Calculated properties

Task: estimate the MACE-MPA-0 (machine-learned potential) result for HgAs2O6 (space group P-31m).
Answer: arithmetic mean of the Voigt and Reuss shear moduli 39.14 GPa, E_VRH 106.8 GPa, C11 272.4 GPa, C12 140.3 GPa, C13 69.68 GPa and C33 152.6 GPa

Task: estimate the r²SCAN+rVV10 result for AlInO3 (space group Cc) (remark: doubtful: it includes the strain energy of another functional's geometry).
Answer: E_form -2.49 eV per atom